First-principles data

When V₄Os₂BeGa (space group Pm, No. 6) is calculated with r2SCAN, the density is 10.75 g/cm³, the energy above competing phases is 45 meV/atom, the cohesive energy is 5.53 eV/atom and the states at Fermi level is 0.49 per eV per atom.

We ran r2SCAN on LiTlHgSe₂ (space group I-4m2, No. 119) and found that its net moment is 0.0 μB per atom.

We ran PBE on B₃C₂N₃ (space group R3m, No. 160) and found that its density is 3.45 g/cm³, its energy above competing phases is 193 meV/atom and its cohesive energy is 7.04 eV/atom.

When GdSI (space group Pmmn) is calculated with r2SCAN+rVV10, the volume is 35 Å³ per atom.

We ran r2SCAN+rVV10 on ThNbSCl7 (space group P-1) and found that its density is 3.71 g/cm³, its energy above competing phases is 57 meV/atom and its cohesive energy is 4.50 eV/atom.

When PbSn₂Br₆ (space group C2/m, No. 12) is calculated with HSE06, the calculated band gap is 2.9 eV.

When HfCo₅ (space group F-43m, No. 216) is calculated with r2SCAN, the energy of formation is -0.1 eV per atom.

We ran PBE on Li₂MgSiO₄ (space group Pc, No. 7) and found that its calculated band gap is 4.9 eV.